Calculated properties

| Compound | Space group | Method | Result |
|---|---|---|---|
| (114)-oriented Zr4PtSi4 surface | No. 12 | r2SCAN | WF 4.3 eV |
| Ge3MoO9 | No. 1 | r2SCAN | ΔEf -1.8 eV atom⁻¹ |